| crystal | system | functional | remark | quadrupole interaction constant C_Q of the ⁷¹Ga nucleus [MHz] |
|---|---|---|---|---|
| amorphous InGaO_x (In/Ga = 2/1) | Ga atom (bonded to 4 O at 1.84 to 1.89 Å), undefected host, quenched structure no. 8 | r2SCAN with semicore states | such values missed their lab check; a learned potential made the glass | -15.6 |
| amorphous Ga2O3 | Ga atom (bonded to 4 O at 1.84 to 1.90 Å) (the lower in coupling of 2 such), defect-free, quenched sample 7 | LAK on r2SCAN geometries | such values missed their lab check; a learned potential made the glass; the sign means little, as η is near 1 | -14.7 |